r2SCAN run on α-quartz SiO2 (P3221), P on O's site, net spin 0 μB at charge +3 and 1 μB at charge +2 (remark: it has rearranged away from the named sites; one charge is never the lowest (negative U); an unsure charge correction) finished: ΔQ (+3/+2) = 6.87 amu^½ Å, max. atomic displacement, +3/+2 = 0.94 Å
HSE06 run on diamond cubic Si (Fd-3m), interstitial Fe next to interstitial H, net spin 2 μB at charge +1 and 3 μB at charge 0, in a metastable form at charge 0 finished: ΔQ (+1/0) = 2.63 amu^½ Å, max. atomic displacement, +1/0 = 0.76 Å
HISS run on InGaZnO4 (IGZO) (P2/m, #10), vacancy-Si pair (VO–SiGa), with its cations ordered, on the O site with 1 Ga + 3 In neighbours at a mean 2.15 Å, net spin 1 μB at charge +2 and 0 μB at charge +1, in a metastable form at charge +1 (remark: one charge is never the lowest (negative U); the pair isn't bound at some charges) finished: ΔQ (+2/+1) = 3.99 amu^½ Å, max. atomic displacement, +2/+1 = 0.22 Å
HISS run on m-hafnium oxide, Be on the Hf site (BeHf), net spin 1 μB at charge -1 and 0 μB at charge -2 (remark: it has rearranged away from the named sites; one charge is never the lowest (negative U)) finished: ΔQ (-1/-2) = 3.27 amu^½ Å, max. atomic displacement, -1/-2 = 0.20 Å
HISS run on wurtzite gallium nitride, vacancy-Mn pair (VGa–MnGa), net spin 5 μB at charge 0 and 4 μB at charge -1 (remark: the spin is unsure) finished: ΔQ (0/-1) = 1.83 amu^½ Å, max. atomic displacement, 0/-1 = 0.12 Å
r2SCAN run on β-silicon nitride (P63/m, #176), As on the N site (AsN), on the N site with 3 Si neighbours at a mean 1.73 Å, net spin 1 μB at charge +1 and 0 μB at charge 0, in a metastable form at charge 0 (remark: one charge is never the lowest (negative U)) finished: ΔQ (+1/0) = 1.04 amu^½ Å, max. atomic displacement, +1/0 = 0.14 Å
HISS run on zinc-blende Si0.5Ge0.5, F-vacancy pair (F_i–V_Si), an ordered alloy, net spin 0 μB at charge +1 and 1 μB at charge 0 (remark: the same atoms are lower as another defect) finished: ΔQ (+1/0) = 4.51 amu^½ Å, max. atomic displacement, +1/0 = 0.60 Å
r2SCAN run on 3C-SiC (F-43m), vacancy of Si, net spin 1 μB at charge +1 and 0 μB at charge 0 (remark: the same atoms are lower as another defect; may be a broken-symmetry spin state; the spin is unsure; one charge would lose its carrier to a band; depends on the cell's size) finished: ΔQ (+1/0) = 0.34 amu^½ Å, max. atomic displacement, +1/0 = 0.03 Å